Computed values

SiHCl2 adsorbed on Si-terminated MnP-type RhSi(011) (axes b < a < c) precovered with 4.4 PF3 per nm², 1.58 nm² cell | optB88-vdW//rev-vdW-DF2 (remark: the same calculation in rev-vdW-DF2 missed its lab check on clean surfaces) | formation energy (against HCl(g), SiH4(g) and H2(g)) -1.79 eV
a Si vacancy near the interface of Si4O5N2 on Si(001), 1.0 Å into the Si from interface 1, at a site bonded to 1 O + 3 Si, Fermi level at the VBM of Si, against Si | HSE06 (remark: one site in one model; not checked against measurements) | formation energy (charge +1) 2.70 eV | formation energy (charge 0) 3.10 eV
atomic H adsorbed on Al-terminated γ-TiAl(110) precovered with 8.8 H per nm², 1.37 nm² surface supercell | rev-vdW-DF2 (remark: this method missed its lab check on clean surfaces) | formation energy (against H2(g)) -0.19 eV | change in adsorption energy from the clean surface (positive if weaker) 0.38 eV
cyclo[C(CH2)CHCCHCH] adsorbed on Al-terminated D023-ZrAl3(110) | rev-vdW-DF2 (remark: this method missed its lab check) | formation energy (against CH4(g) and H2(g)) 6.41 eV
vacant O site in amorphous In–Ti oxide (In:Ti = 5:1), mean over sites, EF = E_CBM, vs. ½O2 | DD-PBE0 (remark: a learned potential made the glass; not checked against measurements; single trapped electrons weren't searched, and may be lower in hybrids; some of its traps are shallow in r2SCAN, and may ionise in a larger cell) | formation energy (charge 0) 3.41 eV
near-interfacial O_i defect in a heterostructure of a-Al2O3 on bixbyite In2O3(001), 2.7 Å into the amorphous Al2O3 from interface 2, bonded to 1 Al + 1 In + 1 O at charge +2, bonded to 2 Al + 2 In at charge -2, Fermi level at the VBM of bixbyite In2O3, against O2 molecules | r²SCAN (remark: one site in one model; its depth differs with its charge; not checked against measurements) | formation energy (charge +1) 0.27 eV
interstitial oxygen close to the interface of a-Al2O3 on 1L MoS2, 5.5 Å into the amorphous Al2O3 from interface 1, bonded to 2 Al + 1 O at charge +1, bonded to 3 Al at charge -2, Fermi level at the VBM of monolayer MoS2, against O2 molecules | HSE06+D3(BJ) (remark: one site in one model; its depth differs with its charge; not checked against measurements) | formation energy (charge -1) 1.59 eV
H interstitial in the interfacial region of Al2O3 on In-terminated (001) InP, 0.3 Å into the InP from interface 2, the lower cation-terminated (001) face of InP against Al2O3, bonded to 1 O at charge +1, bonded to 1 O at charge -1, Fermi level at the VBM of InP, against H2 molecules | HISS (remark: one site in one model; the H stays a proton, with its electrons on the stack's own atoms; not converged with the cell's size; not checked against measurements) | formation energy (charge -1) 2.20 eV